According to HSE06, Rb$_{2}$Al$_{2}$Se$_{3}$S (space group No. 1) (at 1 GPa) has a d$_{max}$ from Al to its first coordination shell of 2.390 Å and a ΔV/V$_{0}$ of -6.357 %.

According to PBEsol, Cr$_{4}$Al$_{11}$ (space group No. 2) has a d$_{max}$ from Al to its first coordination shell of 3.221 Å.

According to HSE06, aluminum tetraoxycarbide (space group No. 36) has a d$_{max}$ from Al to its first coordination shell of 1.954 Å.

According to r2SCAN, Ti$_{2}$Co$_{3}$NiAl$_{10}$ (space group No. 38) (-1.6% uniaxial strain along [010]) has a d$_{max}$ from Al to its first coordination shell of 3.017 Å and a mean strain normal to the load axis of 0.316 %.

At the r2SCAN+D3(BJ) level, GaAlSe$_{3}$ (space group No. 36) shows a d$_{max}$ from Al to its first coordination shell of 2.635 Å.

At the PBEsol level, In$_{2}$Al$_{3}$PAs$_{4}$ (space group No. 44) shows a d$_{max}$ from Al to its first coordination shell of 2.478 Å.

According to r2SCAN, Pt$_{2}$Al (space group No. 62) (+2.4% biaxial strain in the (010) plane) has a d$_{max}$ from Al to its first coordination shell of 2.980 Å and a strain along the (010) plane normal of -2.643 %.

According to HSE06, kyanite (Al2SiO5) (space group P-1) (-1.5% uniaxial strain along [010]) has a d$_{max}$ from Al to its first coordination shell of 1.998 Å and a mean strain normal to the load axis of 0.306 %.

At the r2SCAN level, Pt4CoCuAl6 (space group I4/mmm) (+1% biaxial strain in the (001) plane) (remark: doubtful) shows a d$_{max}$ from Al to its first coordination shell of 3.078 Å.

At the PBEsol level, MnFe14Al (space group Cmmm) shows a d$_{max}$ from Al to its first coordination shell of 2.800 Å.

At the r2SCAN level, IrRh$_{5}$Al$_{8}$ (space group No. 10) (-0.75% biaxial strain in the (001) plane) shows a d$_{max}$ from Al to its first coordination shell of 3.107 Å and a strain along the (001) plane normal of 0.631 %.

At the r2SCAN level, BAl$_{6}$P$_{2}$As$_{5}$ (space group No. 44) (+1% biaxial strain in the (001) plane) shows a d$_{max}$ from Al to its first coordination shell of 2.441 Å and a strain along the (001) plane normal of -0.853 %.

According to PBEsol, NdNiAl$_{2}$ (space group No. 63) (+1% uniaxial strain along [001]) has a d$_{max}$ from Al to its first coordination shell of 2.766 Å.

At the HSE06 level, Rb$_{2}$Al$_{2}$BiAsH$_{2}$ (space group No. 6) (-0.8% uniaxial strain along [010]) shows a d$_{max}$ from Al to its first coordination shell of 1.660 Å and a mean strain normal to the load axis of 0.200 %.

According to HSE06, cadmium aluminate (space group No. 74) (+4.5% biaxial strain in the (001) plane) has a d$_{max}$ from Al to its first coordination shell of 2.136 Å and a strain along the (001) plane normal of -3.930 %.

At the r2SCAN level, Al$_{2}$B$_{3}$As$_{3}$Sb$_{2}$ (space group No. 44) (+1% uniaxial strain along [010]) shows a d$_{max}$ from Al to its first coordination shell of 2.580 Å and a mean strain normal to the load axis of -0.211 %.

According to r2SCAN, Ti$_{6}$W$_{5}$Al (space group No. 71) (+3% uniaxial strain along [100]) has a d$_{max}$ from Al to its first coordination shell of 3.224 Å and a mean strain normal to the load axis of -0.943 %.

At the HSE06 level, Ga$_{4}$AlAs$_{3}$Sb$_{2}$ (space group No. 44) (at 2 GPa) shows a d$_{max}$ from Al to its first coordination shell of 2.460 Å and a ΔV/V$_{0}$ of -2.878 %.

According to r2SCAN, AlIn$_{2}$Sb$_{3}$ (space group No. 44) (+1% uniaxial strain along [100]) has a d$_{max}$ from Al to its first coordination shell of 3.715 Å and a mean strain normal to the load axis of 0.030 %.

According to r2SCAN+rVV10, AlBNP (space group C2/m) (at 5 GPa) has a d$_{max}$ from Al to its first coordination shell of 2.068 Å and a ΔV/V$_{0}$ of -4.243 %.

At the r2SCAN level, Ti$_{5}$Ni$_{3}$Pd$_{3}$Al (space group No. 44) (at 12 GPa) shows a d$_{max}$ from Al to its first coordination shell of 2.530 Å and a ΔV/V$_{0}$ of -6.368 %.